Computed values

Calculations on AgCu2Al in P4/mmm with GGA-PBEsol yield a K0 of 137 GPa.

Calculations on ordered KCuSe0.5Te0.5 in P-6m2 with PET-MAD-S 1.6 (machine-learned potential) yield a K0 of 35 GPa.

With LDA, we obtain for AgCd2GaS4 in I-42m a K0 of 71 GPa.

Calculations on ordered Hg0.5Zn0.5SiBi2 in I-4 with SevenNet-l3i5 (machine-learned potential) yield a K0 of 37 GPa.

With MACE-MPA-0 (machine-learned potential), we obtain for ordered Ru3ZnSi0.5Ge1.5 in I4mm a K0 of 203 GPa.

With PET-OMAD-S (machine-learned potential), we obtain for CdSiP2 in I-42d a K0 of 81 GPa. As measured, it has a bulk modulus of 97 GPa (chalcopyrite).

With GGA-PBEsol, we obtain for molybdenum triboride (MoB3) in R-3m a K0 of 283 GPa.

With PET-MAD-S 1.6 (machine-learned potential), we obtain for Au3VS2Te2 in Cmm2 a K0 of 36 GPa.

With PET-OMat-S (machine-learned potential), we obtain for ordered Pd2Si0.25Ge0.75 in I4mm a K0 of 148 GPa.

Calculations on Ta2ZrGe6 in C222 with SevenNet-l3i5 (machine-learned potential) yield a K0 of 126 GPa.

Calculations on MgPtIn in F-43m with LDA yield a K0 of 101 GPa.

Calculations on Fr2SeS2 in Cmc21 with GGA-PBEsol yield a K0 of 13 GPa.

Calculations on AgInCl4 in I-4 with HSE (remark: doubtful: it relaxed to a cell whose proportions differ from the given one's by over 8%) yield a K0 of 2 GPa.

Calculations on ZnYScAl in F-43m with SevenNet-0 (machine-learned potential) yield a K0 of 68 GPa.

With PET-OMat-S (machine-learned potential), we obtain for NiCu3Ag2 in P-3m1 a K0 of 126 GPa.

Calculations on SrAuPtSi2 in I-4m2 with GGA-PBEsol yield a K0 of 108 GPa.

With GGA-PBEsol, we obtain for Sc5Co4Pd in P4/mmm a K0 of 130 GPa.

Calculations on ordered AuAlSe0.5S1.5 in P1 with SevenNet-0 (machine-learned potential) yield a K0 of 65 GPa.

Calculations on Nb2WB6 in R-3m with HSE yield a K0 of 313 GPa.

With PET-MAD-S 1.6+D3(BJ) (machine-learned potential), we obtain for K2RbSc3S6 in Cm a K0 of 52 GPa.

With MACE-MPA-0 (machine-learned potential), we obtain for ordered SrAl0.5In1.5 in Cm a K0 of 35 GPa.

With MACE-MPA-0 (machine-learned potential), we obtain for ZnHfO3 in R-3 a K0 of 153 GPa.

Calculations on RbLi2Sb in R-3m with GGA-PBEsol yield a K0 of 17 GPa.

Calculations on ordered Mg0.25Zn0.75F2 in Immm with SevenNet-l3i5+D3(BJ) (machine-learned potential) yield a K0 of 102 GPa.

With HSE, we obtain for ordered CaMgSn0.5Ge0.5 in Imma a K0 of 45 GPa.

With GGA-PBEsol, we obtain for LaYO2H2 in P-4m2 (1 + 1 superlattice) a K0 of 121 GPa.

Calculations on Cu2HgSiS4 in I-42m with LDA yield a K0 of 94 GPa.

With LDA, we obtain for CaAsS3 in R-3 a K0 of 30 GPa.

With GGA-PBEsol, we obtain for L12 VIr3 a K0 of 357 GPa.

With MACE-MPA-0 (machine-learned potential), we obtain for FeNiPd7 in Fmm2 a K0 of 165 GPa.

With HSE, we obtain for Y2ScGa6 in P6/mmm a K0 of 81 GPa.

Calculations on Hf4N4AtBr3 in Fmm2 with PET-MAD-S 1.6+D3(BJ) (machine-learned potential) yield a K0 of 39 GPa.